DFT-HSE06 run on gold scandium tin telluride AuScSnTe3 in Cmcm finished: theoretical energy band gap = 0.0 eV
r2SCAN+rVV10 run on cerium bismuth bromide CeBiBr6 in C2/m finished: theoretical energy band gap = 1.1 eV
DFT-r2SCAN run on Hf-Ni-Cu-Ga compound Hf2Ni3CuGa2 in P3m1 finished: theoretical energy band gap = 0.0 eV
DFT-HSE06 run on Pd-Pt compound Pd2Pt3 in I4/mmm finished: theoretical energy band gap = 0.0 eV
DFT-HSE06 run on RbTlSbF5 in Cmcm finished: theoretical energy band gap = 5.4 eV
DFT-r2SCAN run on La3NiAl3Sn2 in P-62m finished: theoretical energy band gap = 0.0 eV
DFT-HSE06 run on strontium selenide SrSe2 in C2/c finished: theoretical energy band gap = 1.4 eV
DFT-HSE06 run on sodium copper silver phosphide Na4CuAgP2 in C2/m finished: theoretical energy band gap = 1.4 eV
DFT-HSE06 run on CdZnAsBr in R3m finished: theoretical energy band gap = 0.4 eV
DFT-HSE06 run on rubidium lanthanum promethium oxide Rb3LaPm2O6 in C2/m (remark: 4f levels left out) finished: theoretical energy band gap = 4.9 eV
DFT-HSE06 run on C14H13IN2O5 in Cc finished: theoretical energy band gap = 4.0 eV
DFT-HSE06 run on In2SnGeTe4 in P2/m finished: theoretical energy band gap = 0.0 eV
DFT-r2SCAN run on Y-Cu-Zn compound YCuZn2 in Cmcm finished: theoretical energy band gap = 0.0 eV
DFT-HSE06 run on C20H18Cr in P21/c finished: theoretical energy band gap = 2.3 eV
DFT-HSE06 run on cesium silver iridium fluoride CsAgIrF6 in C2 finished: theoretical energy band gap = 2.1 eV
DFT-r2SCAN run on Hf6ZrTi in Amm2 finished: theoretical energy band gap = 0.0 eV